Formula; System; Method; Remark; Result
the aqueous cleavage of the Si-O bond of Si(OH)2-O in the ring Si(OH)2O(SiH2O)4 (a cluster model of SiO2) by HF; 3 further explicit waters, etchant at 1 mol/L, associative path; ωB97M-V/C-PCM//B3LYP-D4; "this method missed its lab check; the change with temperature is unreliable"; base-10 logarithm of the per-bond Eyring rate in s⁻¹ at 80 °C and an etchant concentration of 1 mol L⁻¹ 3.1
Si–N bond scission by NH4⁺/HF2⁻ in water for the Si(OH)3-NH2 cluster model of silicon nitride; 3 additional explicit water molecules, 1 M preassociated etchant, associative pathway; PBE0-D3(BJ)/SMD//B3LYP-D4; "this method missed its lab check; the change with temperature is unreliable; ωB97M-V's Si-N barriers are far below those from measured etch rates"; log10 of the reaction rate per bond in 1/s from the Eyring equation at 80 °C with the preassociated etchant complex at 1 M 8.5
the aqueous cleavage of the Si-Si bond of SiH(OSiH3)2-SiH3 (a cluster model of silicon's native oxide) by water; 3 further explicit waters, in pure water, associative path; LC-ωPBE-D3(BJ)/SMD//B3LYP-D4; "this method missed its lab check; the change with temperature is unreliable"; "log₁₀(k_TST/s⁻¹) per bond (pure H₂O, 80 °C) -5.2; log₁₀(k_TST/s⁻¹) per bond (pure H₂O, 160 °C) -3.6"
Si-H bond cleavage in SiH(SiH3)2-H (Si cluster model) by aqueous F⁻; 4 additional explicit water molecules, 1 M etchant, associative mechanism; LC-ωPBE-D3(BJ)/SMD//B3LYP-D4; "this method missed its lab check; the change with temperature is unreliable"; base-10 logarithm of the per-bond Eyring rate in s⁻¹ at 80 °C and an etchant concentration of 1 mol L⁻¹ -5.7
cleavage of the Si–O bond by aqueous HF2⁻ in the Si(OH)F2-OSiH3 cluster model of SiO2; 1 further explicit water, etchant at 1 mol/L, associative path; LC-ωPBE-D3(BJ)/SMD//B3LYP-D4; "this method missed its lab check; the change with temperature is unreliable; with so few waters the separated reactants lie too high, so the etchant seems too reactive"; base-10 logarithm of the per-bond Eyring rate in s⁻¹ at 80 °C and an etchant concentration of 1 mol L⁻¹ 5.7
Ga-N bond breaking by HCl(aq) in GaN modeled as a GaCl2(H2O)-NH2 cluster; route starting with metal binding of the new group, in 1 M pre-associated etchant with 3 extra explicit solvent waters; r2SCAN-D4/SMD//B3LYP-D4; "this method missed its lab check; the change with temperature is unreliable; the metal has fewer neighbors than in many solids, so may react far more easily than its film; the metal may hold too few waters; ωB97M-V's barriers on metals are below measured ones"; log10 of the reaction rate per bond in 1/s from the Eyring equation at 80 °C with the preassociated etchant complex at 1 M 6.0
the aqueous oxidation of the Si-Si bond of SiH2(OH)-SiH2OH (a cluster model of silicon) by H2O2; 3 further explicit waters, etchant at 1 mol/L, multistep oxidation; LC-ωPBE-D3(BJ)/SMD//B3LYP-D4; "this method missed its lab check; the change with temperature is unreliable"; base-10 logarithm of the per-bond Eyring rate in s⁻¹ at 80 °C and an etchant concentration of 1 mol L⁻¹ -4.9
cleavage of the Al–O bond by aqueous H2PO4⁻ in the Al(OH)2(H2O)-OAl(OH)2(H2O) cluster model of Al2O3; pathway with the entering group first bound to the metal, at 1 M etchant with 3 more explicit waters; PBE0-D3(BJ)/SMD//B3LYP-D4; "this method missed its lab check; the change with temperature is unreliable; the metal has fewer neighbors than in many solids, so may react far more easily than its film; the metal may hold too few waters; ωB97M-V's barriers on metals are below measured ones; forms with a further bridge, which can be much lower, were left out"; "base-10 logarithm of the per-bond Eyring rate in s⁻¹ at 80 °C and an etchant concentration of 1 mol L⁻¹ 6.6; base-10 logarithm of the per-bond Eyring rate in s⁻¹ at 160 °C and an etchant concentration of 1 mol L⁻¹ 7.7"